Compound	Symmetry	Functional	Result
Ni4Pt4Cu	I4/mmm	r²SCAN	density 15.19 g/cm3; mean NN distance 2.573 Å; a 7.973 Å; lattice parameter c 3.710 Å; average distance between Ni and its 12 nearest neighbours 2.626 Å; average distance between Pt and its 12 nearest neighbours 2.660 Å
PbGe3STe3	Cm, monoclinic	PBEsol	density 6.681 g/cm3; mean NN distance 2.772 Å; a 14.05 Å; lattice parameter b 4.168 Å; lattice parameter c 7.221 Å; conventional unit-cell parameter β 99.05 degrees
Sn8Se7S	P1, triclinic	r2SCAN+rVV10	density 5.916 g/cm3; mean NN distance 2.709 Å; a 7.614 Å; lattice parameter b 7.626 Å; lattice parameter c 8.334 Å; average distance between S and its 3 nearest neighbours 2.658 Å
Ag2NbHfGe4	Imma, orthorhombic	r²SCAN	density 9.364 g/cm3; mean NN distance 2.713 Å; a 5.359 Å; lattice parameter b 5.360 Å; lattice parameter c 19.21 Å; average distance between Hf and its 12 nearest neighbours 2.964 Å